First-principles data

| formula | symmetry | system | experiment | method | remark | result |
|---|---|---|---|---|---|---|
| FeB-type titanium monosilicide | Pnma | (001) surface, film thickness 9.9 Å | - | DFT (LDA) | - | work function 4.03 eV |
| HfOS | P213 | (001) surface, 8.4 Å film | - | DFT-PBE | - | calculated VBM–CBM gap 2.18 eV |
| LiIr | P-6m2 | - | - | RPBE | doubtful | average Fermi velocity 4.965 10⁵ m/s |
| MgZnSe<sub>2</sub> | - | (11-20) surface slab, thickness ≈ 10 Å, Te substituted for the outermost Se | - | HSE06@PBE | - | calculated VBM–CBM gap 3.15 eV |
| zinc blende aluminum monophosphide | - | - | - | DFT-PBE | - | V/N 20.9 Å^3/atom |
| Hf<sub>2</sub>ZrTiSe<sub>8</sub> | P-3m1 | - | - | DFT (r2SCAN) | doubtful: it includes the strain energy of another functional's geometry | E<sub>form</sub> -1.49 eV atom⁻¹ |
| Bi2Sb6SeS5Te6 | Pm | - | - | DFT (LDA) | - | energy of mixing ΔE<sub>mix</sub> (reference states: BiSb<sub>3</sub>Se<sub>3</sub>Te<sub>3</sub> and BiSb<sub>3</sub>S<sub>3</sub>Te<sub>3</sub>, both in space group R3m) -1.465 meV atom⁻¹ |
| CsAlS<sub>2</sub> | Fd-3m | - | - | MACE-MPA-0 (machine-learned potential) | - | E<sub>form</sub> -1.07 eV atom⁻¹ |
| α-strontium disilicide | - | - | a = 6.54 Å (SrSi2 type) | DFT-PBEsol | - | unit-cell parameter a 6.489 angstrom |
| Ca<sub>3</sub>Au<sub>3</sub>PSb<sub>2</sub> | P-6 | S<sub>Sb</sub> center (next to 6 Au and 3 Ca), with 16.7% sulfur | - | DFT (LDA) | - | DOS within ~0.4 eV of E<sub>F</sub> 0.151 states/eV per atom |
| monoclinic Zn4SSeTe2 | Cm, #8 | (010) surface plane, 10.4 Å thin film | - | HSE06@PBE | - | IP 6.05 eV |
| Cd<sub>3</sub>HgTe<sub>4</sub> | Cm | - | Cd0.75Hg0.25Te (alloy, F-43m): optical gap = 1.03 eV (film, electrodeposited, annealed at 300 C, optical absorption) | HSE06@PBE | - | calculated direct band gap 0.990 eV |
| HfZr<sub>4</sub>O<sub>10</sub> | I4/m | (100) surface, film thickness 8.0 Å | - | DFT-PBEsol | - | IP 4.08 eV |
| Sr<sub>5</sub>Sb<sub>2</sub>PO<sub>12</sub> | P-1 | - | - | DFT-PBE | - | mean separation ⟨d⟩ between phosphorus and its 6 closest neighbors 1.822 angstrom |
| PtNi<sub>3</sub>Ge<sub>2</sub>Si<sub>2</sub> | Amm2 | Al<sub>Ni</sub> center (10-fold site), site fraction 1/12 | - | DFT (r2SCAN) | doubtful: it includes the strain energy of another functional's geometry | energy of substitution 1.83 eV |
| monoclinic Ta2WMoP4 | Cm, #8 | As(P) (next to 2 Mo and 4 Ta), x_As = 12.5% | - | DFT (r2SCAN) | - | unit-cell parameter a 8.683 angstrom; unit-cell parameter b 3.290 angstrom; unit cell dimension c 8.659 angstrom; average nearest-neighbor distance at the 6-coordinate dopant site 2.547 angstrom; relative change in volume per atom 1.343 % |
| CoNi | R-3m | (11-20) surface, 4.9 Å film | - | DFT-PBEsol | - | work function 4.56 eV |
| HfSeTe | - | Cl<sub>Te</sub> center in a sheet, with 8.33% chlorine | - | DFT-PBE | doubtful | work function 4.62 eV |
| hexagonal close-packed osmium | - | (10-10) surface, film thickness 11.9 Å | work function = 5.34 eV (single crystal, (10-10) face) | DFT-PBE | - | work function 5.10 eV |
| Sn<sub>4</sub>Ge<sub>7</sub>Si | P3m1 | Ge<sub>Sn</sub><sup>0</sup> center (site 1 of 4), 36-atom host supercell, chemical potentials taken from the elemental phases | - | PET-OMAD-S (machine-learned potential) | - | defect formation energy -0.09 eV |
| GaAlNP | Cm | - | - | DFT-PBEsol | without LO-TO splitting | highest Γ-point phonon frequency 575 cm-1 |
| In<sub>5</sub>Al<sub>3</sub>Te<sub>8</sub> | C2 | - | - | DFT (r2SCAN) | - | E<sub>form</sub> -0.37 eV atom⁻¹ |
| Hf<sub>3</sub>TaC<sub>2</sub>N<sub>2</sub> | R-3m | Zr<sub>Hf</sub> center (next to 6 N), site fraction 1/12 | - | DFT-PBE | - | energy of substitution 0.01 eV |
| InAlAsSb | R3m | - | - | DFT-PBEsol | doubtful | DOS within ~0.2 eV of E<sub>F</sub> 0.040 states/eV per atom |